Simulation summary

(NH₄)₆K₃Mg₇Ru₂F₂₇ (011̄1) (P3̄, no. 147); r²SCAN (remark: perhaps lowered by a distortion); surface energy γ: 0.89 J/m²
SrUO₄ (Cmmm, no. 65), Heᵢ; r²SCAN; E_b of one added He atom: -0.62 eV; relaxation volume Ω_rel of an interstitial helium atom: -1.2 Å³; Δμ_tot of the cell upon incorporation of a single He atom: 0.00 μ_B
Ag7MgAl7TcF32 (P1); r²SCAN; bulk modulus K: 68 GPa
Sc₇ZrV₇O₂₈(CO₄) (Fmm2, no. 42), (101)-oriented surface; r²SCAN; surface energy γ: 0.89 J/m²
LaMg₂Ni₉ (R3̄m, no. 166); r²SCAN; G: 65 GPa; modulus of elasticity: 168 GPa
Sr₂CaWO₆ (P2₁/c, no. 14), Ruᵢ; the study of a defect (r²SCAN, against HSE06's band edges); formation energy of the defect with the Fermi level at mid-gap, under growth conditions that favour it: 3.97 eV; E_f(Ru_i) at E_F = E_VBM + E_g/2 with μ_Ru at its elemental value: 3.97 eV
V3Si (P42/n); r²SCAN; E_f: -0.38 eV per atom [measured: V3Si (cubic, Pm-3n): formation enthalpy -154.9 kJ/mol]
LaYO₃ (R3̄, no. 148); r²SCAN; crystallographic density D_x: 5.71 g/cc; energy above the convex hull of competing phases: 58 meV/atom; cohesive energy per atom: 7.03 eV per atom
HfNbO₃N (P2₁, no. 4); r²SCAN; bulk modulus K: 224 GPa
Zn₄Be₃Si₃O₁₃ (P4̄3n, no. 218); r²SCAN; magnetic moment per atom: 0.00 μB/atom
PuBO₃ (R3̄c, no. 167); r²SCAN; G: 33 GPa; modulus of elasticity: 90 GPa
ordered Ga₀.₅Al₀.₅Te (Cm, no. 8); r²SCAN+rVV10; bulk modulus K: 22 GPa
Hf₂CI₂ (P3̄m1, no. 164); r²SCAN+rVV10; magnetic moment per atom: 0.00 μB/atom
MgPdCd₂ (P4/mmm, no. 123); PBEsol; G: 30 GPa; modulus of elasticity: 81 GPa
In₂Ti₂O₇ (Fd3̄m, no. 227); PBEsol; E_f: -2.33 eV per atom
SiC (R3m, no. 160); HSE06; calculated minimum direct band gap: 4.18 eV [measured: SiC (3C, F-43m): smallest direct gap 6.0 eV (298 K)]
Ca₂Ge₇O₁₆ (P4̄b2, no. 117); r²SCAN; bulk modulus K: 124 GPa
Tb₆PtBr₁₀ (P1̄, no. 2); r²SCAN+rVV10; E_f: -1.91 eV per atom
TiV4O12 (R-3); r²SCAN; calculated bandgap energy: 2.05 eV
CsSc4SnO2Te2 (P4/mmm); r²SCAN; crystallographic density D_x: 4.89 g/cc; energy above the convex hull of competing phases: 95 meV/atom; cohesive energy per atom: 5.00 eV per atom; DOS at the Fermi level: 0.29 per eV per atom
Re3Ir (P63/mmc), (10-11) surface; r²SCAN; workfunction: 4.64 eV
CsAl₆O₂N₅ (I4̄2m, no. 121); r²SCAN+rVV10; bulk modulus K: 53 GPa
NaLiSn3O7 (P-1); r²SCAN+rVV10; G: 43 GPa; modulus of elasticity: 105 GPa
MgZn₂Be₂Te₅ (C2, no. 5); r²SCAN; G: 27 GPa; modulus of elasticity: 68 GPa
Pr₂TiN₃ (101̄) (C2/c, no. 15); r²SCAN; workfunction: 2.34 eV
TiVMoN₃ (R3, no. 146); r²SCAN; magnetic moment per atom: 0.00 μB/atom
CsTbMo₂O₈ (Pccm, no. 49); HSE06 (remark: 4f levels left out); calculated minimum direct band gap: 4.99 eV
A-type Nd₂O₃ (011̄2); r²SCAN; surface energy γ: 1.06 J/m²
LaBr₂Cl (102̄) (P2₁/m, no. 11); r²SCAN+rVV10; surface energy γ: 0.29 J/m²
LiAgCd₂Ga₂S₆ (Pc, no. 7); HSE06; calculated minimum direct band gap: 2.72 eV; calculated energy gap including spin-orbit interaction: 2.71 eV; crystallographic density D_x: 4.13 g/cc; energy above the convex hull of competing phases: 14 meV/atom
TiNbMn₂Si₂ (Pmn2₁, no. 31); r²SCAN; maximum on-site magnetic moment: 2.58 μ_B; magnetic polarization J: 0.62 T; absolute spin polarisation at the Fermi level: 16 %; energetic preference for ferromagnetism over the lowest-lying alternative ordering: 19 meV per magnetic atom
MoOF₄ (I4, no. 79); r²SCAN+rVV10; G: 15 GPa; modulus of elasticity: 36 GPa